Simulation summary

- Cs3AuO3 (space group C2/m): hybrid DFT (HSE06) E_f -0.9 eV per atom
- platinum monoboride (space group P-6m2): DFT (PBE) E_f 0.1 eV per atom
- FeMoO(PO4) (space group C2/c): r²SCAN+U E_f -2.1 eV per atom
- Lu2Au2Al (space group Immm): DFT (r2SCAN) E_f -0.7 eV per atom
- Cu2Be (space group P-62m), no spin: DFT (r2SCAN) E_f -0.1 eV per atom
- NbCo2Si2 (space group I4/mmm): DFT (PBE) E_f -0.6 eV per atom
- K3SeS2 (space group Immm): r²SCAN+rVV10 E_f -1.1 eV per atom
- dilithium tetraborate (space group Imm2): DFT (r2SCAN) E_f -2.5 eV per atom [experiment: Li2B4O7 (I41cd): formation enthalpy -804 kcal/mol (298 K)]
- Hf2MnSi2 (space group P4/mbm): DFT (r2SCAN) E_f -0.7 eV per atom
- LiCo2Sn (space group Fm-3m): DFT (r2SCAN) E_f 0.2 eV per atom
- Hf2Ta2Si2O13 (space group C2): DFT (PBE) E_f -2.9 eV per atom
- V5F12 (space group C2/m): r²SCAN+U E_f -3.1 eV per atom